- CsCl-type LiPd, Ag dopant on a Pd site, 1-in-16 replacement: vdW-DF2 (remark: doubtful: it includes the strain energy of another functional's geometry) energy of substitution 0.30 eV
- HInO₂ (Pmn2₁), F dopant on an O site (4-fold site), 1-in-16 replacement: GGA-PBE energy of substitution -0.36 eV
- GaAlNP (Pmm2), Zn dopant on a Ga site, 1-in-8 replacement: GGA-PBEsol (remark: doubtful: it includes the strain energy of another functional's geometry) energy of substitution 0.56 eV
- TaSiC₂ (R3m), N dopant on a C site (next to 3 Si and 1 Ta), 1-in-14 replacement: GGA-PBEsol energy of substitution -1.44 eV
- Zr3NbC4 (R-3m), N substituting for C (next to 6 Zr), 1 in 16: PET-MAD-S 1.6 (machine-learned potential) energy of substitution -2.31 eV
- Hf₂Ti₄C₃N₃ (P1), Si dopant on a C site (site 3 of 3), 1-in-6 replacement: r²SCAN energy of substitution 3.78 eV
- MgIn₂S₄ (I4₁/amd), Na dopant on a Mg site, 1-in-4 replacement: SevenNet-l3i5 (machine-learned potential) energy of substitution 1.14 eV
- TaWO₄ (Cmmm), N dopant on an O site (next to 2 Ta and 1 W), 1-in-16 replacement: r²SCAN energy of substitution 2.48 eV
- RbOs₂O₆ (I4₁/amd), Ru dopant on an Os site, 1-in-8 replacement: PET-OMat-S (machine-learned potential) energy of substitution 0.08 eV
- Ga4AlAs5 (R3m), Sn substituting for Ga (site 1 of 4), 1 in 12: PET-OMat-S (machine-learned potential) energy of substitution 0.92 eV
- TiMoAl₆ (C2/m), Zn dopant on an Al site (next to 8 Al, 3 Mo and 1 Ti), 1-in-18 replacement: GGA-PBEsol energy of substitution 0.19 eV
- willemite-II Si₃N₄, O dopant on a N site, 1-in-16 replacement: GGA-PBEsol energy of substitution 0.80 eV
- Cd₄SeTe₃ (Pm), In dopant on a Cd site (site 2 of 4), 1-in-16 replacement: GGA-PBEsol energy of substitution 0.75 eV
- CaF₂ (Fm3̄m), O dopant on a F site, 1-in-16 replacement: DFT-LDA (remark: doubtful: it includes the strain energy of another functional's geometry) energy of substitution 4.59 eV
- WRuSi (P31m), Ge dopant on a Si site (3-fold site), 1-in-9 replacement: GGA-PBEsol energy of substitution 1.11 eV
- Ge₃Si₃N₈ (P6̄), In dopant on a Ge site, 1-in-6 replacement: r2SCAN+D3(BJ) (remark: doubtful: it includes the strain energy of another functional's geometry) energy of substitution 3.08 eV
- MoSeTe (P-6m2), Cl substituting for Se, 1 in 8: DFT-LDA (remark: doubtful: it includes the strain energy of another functional's geometry) energy of substitution 0.40 eV
- HfTaTe4 (P2/m), I substituting for Te (next to 2 Hf and 1 Ta), 1 in 16: rev-vdW-DF2 energy of substitution -0.38 eV
- SnSi₇Ge₈ (P1), As dopant on a Ge site (site 8 of 8), 1-in-16 replacement: r²SCAN (remark: doubtful: it includes the strain energy of another functional's geometry) energy of substitution 0.60 eV
- Rb₃Cr₂Cl₉ (P6₃/mmc), Ta dopant on a Cr site, 1-in-4 replacement: GGA-PBEsol (remark: doubtful) energy of substitution 0.03 eV
- Na₆ZnSe₄ (P6₃mc), Cl dopant on a Se site (7-fold site), 1-in-16 replacement: GGA-PBE (remark: doubtful: it includes the strain energy of another functional's geometry) energy of substitution 0.17 eV
- SnSi2Ge3 (Cm), Sb substituting for Ge (next to 2 Si and 2 Sn), under +2.4% of biaxial strain in the (001) plane, 1 in 15: GGA-PBE (remark: doubtful) energy of substitution 0.55 eV
- HfTi₄N₅ (R3̄m), C dopant on a N site (site 2 of 3), 1-in-20 replacement: SevenNet-0 (machine-learned potential) energy of substitution 1.59 eV
- WSeTe (P63mc), Mo substituting for W, under -1.5% of biaxial strain in the (0001) plane, 1 in 8: GGA-PBE (remark: doubtful: it includes the strain energy of another functional's geometry) energy of substitution -0.41 eV
- GaAlBAs₃ (C222₁), Hg dopant on a B site, 1-in-4 replacement: MACE-MPA-0+D3(BJ) (machine-learned potential) energy of substitution 0.36 eV
- BiSb₃S₂Te₄ (Cm), Se dopant on a S site (next to 3 Bi), 1-in-6 replacement: DFT-LDA (remark: doubtful: it includes the strain energy of another functional's geometry) energy of substitution 0.15 eV
- PbSi11 (P3m1), B substituting for Si (site 5 of 11), 1 in 44: GGA-PBEsol energy of substitution 0.52 eV
- PtPdSe₃S (P2₁), N dopant on a S site, 1-in-4 replacement: DFT-LDA (remark: doubtful: it includes the strain energy of another functional's geometry) energy of substitution 1.82 eV
- Al5P4As (R3m), S substituting for P (site 1 of 4), 1 in 12: GGA-PBE (remark: doubtful) energy of substitution 0.51 eV
- Zr₃Cu₄Si₂ (P31m), Al dopant on a Si site, 1-in-6 replacement: GGA-PBE energy of substitution 1.10 eV
- Pb₄S₃Se (R3̄m), As dopant on a S site (site 2 of 2), 1-in-12 replacement: MACE-MPA-0 (machine-learned potential) energy of substitution 1.31 eV
- Si2N2O (Cmc21), Al substituting for Si, 1 in 12: GGA-PBEsol energy of substitution 1.87 eV